Within r²SCAN-D4//ωB97X-D3(BJ), the gas-phase dissociative electron attachment e⁻ + GaBr3(NCMe) → GaBr2(NCMe)⁻ (as loosely held pieces) + Br (NCMe: acetonitrile) (remark: not checked against measurements) is found to have a reaction threshold energy from thermochemistry at 0 K of 0.81 eV.
F⁺ fragment ion production via e⁻ + GeFCl3 → GeCl3 + F⁺ + 2e⁻ in the gas phase was studied in B2GP-PLYP-D3(BJ)//ωB97X-D3(BJ) (remark: not checked against measurements), where its reaction threshold energy from thermochemistry at 0 K equals 22.45 eV.
the gas-phase dissociative electron attachment e⁻ + Si(OMe)(OEt) → Si(OEt) + OCH3⁻ was studied in PBE0-D3(BJ)//ωB97X-D3(BJ) (remark: not checked against measurements), where its reaction threshold energy from thermochemistry at 0 K equals 3.13 eV.
Within B2GP-PLYP-D3(BJ)//ωB97X-D3(BJ), the gas-phase dissociative ionization e⁻ + SnMe(SiH3) → SnMe + SiH3⁺ + 2 e⁻ (remark: not checked against measurements) is found to have a reaction threshold energy from thermochemistry at 0 K of 10.22 eV.
dissociative electron capture by gaseous POCl2 to give POCl⁻ and atomic chlorine was studied in CCSD(T)//ωB97X-D3(BJ) (remark: not checked against measurements), where its reaction threshold energy from thermochemistry at 0 K equals 0.23 eV.
Within CCSD(T)//ωB97X-D3(BJ), the gas-phase electron-impact dissociative ionization OsO + e⁻ → O⁺ + Os + 2e⁻ (remark: not checked against measurements; some of this molecule's thresholds have a large triples correction; a ground state's spin is unsure; lacks the spin-orbit correction) is found to have a reaction threshold energy from thermochemistry at 0 K of 18.48 eV.
Within B2GP-PLYP-D3(BJ)//ωB97X-D3(BJ), RuH(CO)2⁺ formation from gas-phase RuH2(CO)2 (e⁻ + RuH2(CO)2 → RuH(CO)2⁺ + H + 2e⁻) (remark: not checked against measurements) is found to have a reaction threshold energy from thermochemistry at 0 K of 10.35 eV.
Within B2GP-PLYP-D3(BJ)//ωB97X-D3(BJ), the gas-phase dissociative electron attachment e⁻ + AlMe2(NEtMe) → AlMe2⁻ + NEtMe (remark: not checked against measurements) is found to have a reaction threshold energy from thermochemistry at 0 K of 3.24 eV.